1. K2TiMoO6 [P4/mmm], external pressure of 5 GPa: r²SCAN V/N 11.8 A^3/atom
2. MgO (magnesia) [Fm-3m]: PBE reciprocal of the direction-averaged inverse hole effective mass 0.853 m_e, shear modulus (VRH average) 120.0 GPa, modulus of elasticity (Hill average) 285.1 GPa, elastic stiffness c11 275.1 GPa, elastic stiffness c12 91.09 GPa; vs experimental value: shear modulus 130.2 GPa (periclase (rocksalt), 298 K, adiabatic), Young's modulus 300 GPa (cubic, polycrystal, 293 K), C11 293 GPa (single crystal), C12 95.1 GPa (293 K)
3. CdZn5S3Se3 [Cm]: SevenNet-0 (machine-learned potential) formation energy -0.73 eV atom⁻¹
4. In2GaAlP4 [R3m], external pressure of 3 GPa: r²SCAN V/N 22.2 A^3/atom
5. WAs2 [C2/m], -0.8% biaxial strain in the (010) plane: PET-OMat-S (machine-learned potential) energy relative to the unstrained structure 1.908 meV per atom, average of the two in-plane principal stresses (tension taken as positive) -2.216 GPa
6. C15 ZrZn2 [Fd-3m]: PBEsol unit cell dimension a 7.285 angstrom, crystallographic density Dx 7.628 g/cm³, mean nearest-neighbor separation 2.724 angstrom; vs experimental value: a = 7.396 Å (C15 Cu2Mg type), density 7.16 g/cm³ (cubic)
7. VCr2AlO6 [R3]: PBE (remark: not the ground state) net spin moment 0.80 μ_B/atom
8. HfSn2SiO8 [Pmmm], (001) plane strained biaxially by -1%: r²SCAN CBM effective mass 0.33 m_e